AlI3 adsorbed on Al-terminated θ-CuAl2(001) precovered with 3.8 (Cp) per nm² (supercell area of 1.83 nm²) was studied in rev-vdW-DF2 (remark: the surface itself rearranges; the search may have missed a lower arrangement of the layer), where its total net Bader charge summed over the adsorbate atoms equals -0.02 e, its ΔΦ_ads equals 0.86 eV and its upper end of the adsorbate's harmonic vibrational spectrum equals 362 1/cm.